Simulation summary

r²SCAN run on LiMg6 (R-3), (21-31) surface finished: surface energy = 0.66 J/m2
r²SCAN run on antiperovskite Mn3NiN(210) finished: surface energy = 1.68 J/m2
r²SCAN run on CaCu10Zn2(111) (Fmmm) finished: surface energy = 1.33 J/m2
r2SCAN+rVV10 run on cubic perovskite BaNbO3 (Pm-3m), (100) surface finished: surface energy = 1.48 J/m2
r2SCAN+rVV10 run on Ag2HgSI2(010) (Cmc2_1) (remark: perhaps lowered by a distortion) finished: surface energy = 0.26 J/m2
r²SCAN run on NiAs-type VP(10-11) finished: surface energy = 2.02 J/m2
r²SCAN run on YZr3N4(01-15) (R-3m) finished: surface energy = 1.84 J/m2
r²SCAN run on CaMg4Ir(041) (Cmcm) finished: surface energy = 0.82 J/m2
r²SCAN run on TiMnAs2(10-10) (P-3m1) finished: surface energy = 1.07 J/m2
r²SCAN run on Pd2CuBe(102) (P4/mmm) finished: surface energy = 1.69 J/m2
r2SCAN+rVV10 run on scheelite-type CaZnF4(112) finished: surface energy = 0.73 J/m2
r²SCAN run on Ba5Nb2O10(001) (Cmc2_1) (remark: may be polar) finished: surface energy = 1.22 J/m2
r2SCAN+rVV10 run on InSb2Se(20-1) (C2/m) finished: surface energy = 0.12 J/m2
r2SCAN+rVV10 run on Ta13W3(001) (Amm2) finished: surface energy = 3.04 J/m2
r²SCAN run on Zr2GaN(10-10) (P6_3/mmc) finished: surface energy = 1.57 J/m2
r²SCAN run on K2MgO2 (Ibam), (010) surface finished: surface energy = 0.46 J/m2